formula, system, method, remark, log10(k/s⁻¹) from the adsorbed state at 400 °C
amorphous SiO₂ surface with an OH density of 4.1 nm⁻², "reaction O-[C3H9Si]* + MoOF4 → O-MoOF3* + [C3H9Si]F at a full inhibitor layer of (dimethylamino)trimethylsilane (bound by SiMe3(NMe2) + H* → SiC3H9* + C2H7N; 2.8 per nm²), less one molecule per cell,, surface cell area 1.45 nm², p = 10 Pa", transition-state theory on ωB97M-V//r2SCAN+rVV10, not checked against measurements; one patch of a glass that a learned potential made; the slab has a lower form; with estimated vibrations, 1.4